Calculations on ZnEt2 adsorbed on amorphous Al2O3 with 7.2 OH per nm² (coverage 0.45 per nm², reacted: split into ZnC2H5 (on O) and C2H5 (on Al), 1 Zn-C bond opened) with r2SCAN+rVV10 (remark: not checked against measurements; one small patch, and a learned potential made the glass; the surface is metastable, as it has a lower form; other products may be lower) yield an adsorption energy with surface reaction, referenced to the gas-phase molecule (exothermic negative) of -1.45 eV.
Calculations on Ga3 Rh1 (Cmcm) (r2SCAN structure, axes a < c < b) with HSE06 + Boltzmann transport with a constant mean free path (remark: the same calculation in r2SCAN missed its lab check) yield a low-field Hall coefficient R$_{0}$ for H ∥ a at T = 295 K of 3.01 ×10⁻¹⁰ m³/C, an ordinary low-field Hall coefficient R$_{H}$ for B ∥ b at 295 K (negative for electrons) of 1.63 ×10⁻¹⁰ m³/C, a 295 K low-field ordinary Hall coefficient (B along c, electrons negative, holes positive) of 0.925 ×10⁻¹⁰ m³/C and a direction-averaged ordinary low-field Hall coefficient R$_{H}$ at 295 K (negative for electrons) of 1.85 ×10⁻¹⁰ m³/C.
Calculations on F-atom loss on electron ionization of gaseous RuF2(CO)2 (products: RuF(CO)2⁺ + F + 2 e⁻) with B2GP-PLYP-D3(BJ)//ωB97X-D3(BJ) (remark: not checked against measurements; a ground state's spin is unsure) yield a thermochemical onset at 0 K of 12.55 eV.
Calculations on a threefold-coordinated Si atom with three O neighbors and a dangling bond in the vicinity of the nitrided-SiO$_{2}$/Si(110) interface (6.1 Å into the amorphous SiO2 from interface 1) with HSE06 (remark: one site in one model; this method missed its lab check) yield a +1/0 trap level above the silicon valence band edge of 0.36 eV, a depth of the (+1/0) transition level below the Si conduction band edge of 0.76 eV, a (+1/0) charge transition level above the VBM of amorphous SiO$_{2}$ of 3.93 eV and a (+1/0) charge transition level below the CBM of amorphous SiO$_{2}$ of 3.54 eV.
Calculations on a Zn atom (bonded to 4 O; to 3 O without the defect; 3.43 Å from the defect) at an O vacancy holding one H (charge -1; as H on metal; the missing O was bonded to 2 In and 1 Ga; nearest metals Zn at 1.7 Å, In at 2.0 Å, In at 2.5 Å, Zn at 3.0 Å and Ga at 3.5 Å) in a-InGaZnO$_{4}$ cooled at a rate of 270 × 10¹² K/s with LAK on r2SCAN geometries (remark: such values missed their lab check; a learned potential made the glass; it may ionize in a larger cell; metals trap two of the electrons, and in HSE06 such forms are almost never as stable as charge +1) yield a ⁶⁷Zn NQCC (C_Q) of -24.4 MHz.
Calculations on the aqueous cleavage of the Si-Br bond of SiH3-Br by water (helped by HF) (3 further explicit waters, etchant at 1 mol/L, associative path) with ωB97M-V/C-PCM//B3LYP-D4 (remark: this method missed its lab check; rough, as its top isn't a saddle) yield a ΔG‡ at 25 °C (maximum rise in G from the reactants or any prior on- or off-path minimum) of 41.8 kJ mol⁻¹ and a log10 of the per-bond transition state theory rate in s⁻¹ at 25 °C in 1 M etchant of 5.5.
With transition-state theory on RPBE with r2SCAN+rVV10's prefactor, we obtain for a single Ir atom adsorbed on the Cu(111) surface at a biaxial tensile strain of 3% (remark: not checked against measurements; functionals disagree on its spin; only a scale, as the barrier is under 3 kT) a surface-diffusion hop rate per path, lowest-barrier direction, 100 °C of 1.4e+11 s⁻¹, a surface-diffusion hop rate per path, lowest-barrier direction, 250 °C of 2.9e+11 s⁻¹ and a surface-diffusion hop rate per path, lowest-barrier direction, 400 °C of 4.3e+11 s⁻¹.
With r2SCAN+rVV10, we obtain for a vacuum-separated HfO$_{2}$ (110) slab containing 8 cation planes and constructed from the non-centrosymmetric orthorhombic structure (space group Pca2_1) (polar axis c, with 3 H2O taken up on each face per 36 Å² cell) (remark: not checked against measurements) a distance between cation planes 1 and 2, counting inward from the surface (average of top and bottom faces) of 1.606 Å, a distance between cation planes 2 and 3, counting inward from the surface (average of top and bottom faces) of 2.020 Å, a distance between cation planes 3 and 4, counting inward from the surface (average of top and bottom faces) of 1.595 Å and a distance between cation planes 4 and 5, counting inward from the surface (average of top and bottom faces) of 2.031 Å.
Calculations on the gas-phase dissociative electron attachment e⁻ + CF3COMe → CH3C(O)CF2 + F⁻ (parent molecule: 1,1,1-trifluoroacetone) with ωB97M-V//ωB97X-D3(BJ) (remark: not checked against measurements) yield a thermochemical onset at 0 K of 1.60 eV.
With r2SCAN, we obtain for glassy WSi$_{2}$ (without spin, neighbours within 0.45 Å of the summed covalent radii) (remark: a learned potential made the glass) a mean number of Si neighbours of Si of 2.56, a mean Si-W coordination number (W around central Si) of 4.14, a mean W-Si coordination number (Si around central W) of 8.28 and a mean number of W neighbours of W of 4.24.
Calculations on 4H-SiC:Te (P63mc, [Te] = 1.0×10²¹ cm⁻³, 2.08% of C sites) (periodic array of neutral dopants, site beside 4 Si (hexagonal), at the undoped r2SCAN lattice, lowest competing form, moved to the site beside 4 Si (quasi-cubic), site symmetry m) with r2SCAN (remark: not checked against measurements) yield an energy relative to the preferred form with site symmetry m of 0.23 eV, an average first-shell distance around tellurium of 2.393 Å, a shortest distance from Te to an atom in its first coordination shell of 2.354 Å, a d$_{max}$(Te–NN) of 2.509 Å and a Te off-centering distance of 0.15 Å.
Calculations on InGaZnO$_{4}$ (space group R3m) doped with 3.1×10²¹ cm⁻³ Be on 25% of the Zn sites (crystal with Ga and Zn in separate layers, periodic array of neutral dopants, at the undoped r2SCAN lattice, no spin-orbit coupling) with LAK on r2SCAN geometries (remark: not checked against measurements) yield a calculated energy gap of the pure host crystal of 1.981 eV and a calculated eigenvalue gap between occupied and empty bands of the doped system on the k-mesh used of 2.179 eV.